Calculated properties

a single Mg adatom on Ru(10-10) | transition-state theory on RPBE with PBEsol's prefactor (remark: the same calculation in r2SCAN+rVV10 missed its lab check on barriers; the program warned about an electronic state; the slab's magnetism may be an artefact) | adatom hop rate per path along the second-easiest diffusion direction at 25 °C: 8.9 s⁻¹ | adatom hop rate per path along the second-easiest diffusion direction at 100 °C: 1900 s⁻¹ | adatom hop rate per path along the second-easiest diffusion direction at 250 °C: 870000 s⁻¹ | adatom hop rate per path along the second-easiest diffusion direction at 400 °C: 2.6e+07 s⁻¹